Simulation summary

DFT (r2SCAN) gives RbTlPdF3Br (space group Pm) a calculated Eg of 1.65 eV.